Calculated properties

crystal & system & method & remark & result \\
\hline
Ag_Si in MoSi$_2$(112) (tetragonal phase, Si termination, depth 2.5 Å) & - & BEEF-vdW on rescaled rev-vdW-DF2 geometries & the same calculation in rev-vdW-DF2 missed its lab check on pure metals & formation energy of substitutional Ag on the Si site (referenced to the elemental solids) 3.07 eV; segregation energy relative to the equivalent site 4.4 Å below the surface (negative if this site is favored) -0.14 eV \\
substitutional Br impurity at a lattice site 2.3 Å beneath the (10$\bar{1}$1) surface of Ru & - & rev-vdW-DF2 & this method missed its lab check on pure metals; metastable, as the impurity lies over 1 eV lower away from the site & E$_f$(Br_Ru) vs. HBr(g) − 0.5 H$_2$(g) and solid Ru 4.35 eV; segregation energy relative to the equivalent site 4.4 Å below the surface (negative if this site is favored) 0.22 eV \\
one iridium atom incorporated on the nickel sublattice of NiAl at 2.1 Å below the Al/Ni-terminated (110) face & - & r2SCAN+rVV10 on rescaled rev-vdW-DF2 geometries & the same calculation in rev-vdW-DF2 missed its lab check on pure metals & Ir_Ni defect formation energy (μ_Ir from solid Ir, μ_Ni from ferromagnetic bulk Ni) -0.55 eV; segregation energy relative to the equivalent site 4.2 Å below the surface (negative if this site is favored) -0.01 eV \\
substitutional C atom in the top layer of Mo(110) & optimized geometry has C off its nominal site & RPBE on rescaled rev-vdW-DF2 geometries & the same calculation in rev-vdW-DF2 missed its lab check on pure metals & substitutional incorporation energy (C supplied by gaseous CH$_4$ minus 2 H$_2$, displaced Mo going to crystalline Mo) 2.55 eV; segregation energy relative to the equivalent site 4.4 Å below the surface (negative if this site is favored) -1.41 eV \\